DFT results

Y15Zr22N40 [R-3m] / DFT-r2SCAN / E_form: -1.89 eV/atom
B12Hf3Hg3NSc5 [P3m1] / DFT-r2SCAN / E_form: -0.94 eV/atom
ThNbC2 (thorium niobium carbide) [Pnma] / DFT-r2SCAN / E_form: -0.55 eV/atom
Mg5PtV12O36 (magnesium platinum vanadium oxide) [C2/m], no spin / DFT-r2SCAN / E_form: -2.54 eV/atom
C8GeMg4Ta6 [P2/m] / DFT-r2SCAN / E_form: -0.37 eV/atom
In2GaAs3 (indium gallium arsenide) [P3m1] / DFT-r2SCAN / E_form: -0.38 eV/atom
Bi9VO16 (bismuth vanadium oxide) [P-4] / DFT-r2SCAN / E_form: -1.46 eV/atom
kyanite-type Al2GeO5 [P-1] / DFT-r2SCAN / E_form: -2.76 eV/atom
TbY2Au2As4 (terbium yttrium gold arsenide) [C2/m] / DFT-r2SCAN / E_form: -1.14 eV/atom
Cl5H2K3Mn2 [Immm] / r²SCANh / E_form: -1.54 eV/atom
Ti3Si5Sb [Pmmn] / DFT-r2SCAN / E_form: -0.53 eV/atom
KSiSrTe3 [Cmcm] / DFT-r2SCAN / E_form: -1.11 eV/atom
Sr4Ga6O13 [I-43m] / DFT-PBEsol / E_form: -2.29 eV/atom
Y3AlO6 [Cmc21] / r²SCAN+rVV10 / E_form: -3.79 eV/atom
Ni8SnP24 (nickel tin phosphide) [Pm-3] / DFT-r2SCAN / E_form: -0.26 eV/atom
Ca7MnO32TaW7 [P1] / r²SCAN+U+rVV10 / E_form: -2.76 eV/atom